Simulation summary

r2SCAN+rVV10 run on clean GaSb(110) with adsorbed SiCl4, adsorbed as the whole molecule, 0.63 per square nanometre finished: smallest interatomic distance between non-bonded adsorbate Cl and surface Ga atoms = 3.24 Å, largest Si-Cl bond length change, adsorbed minus free molecule = 0.013 Å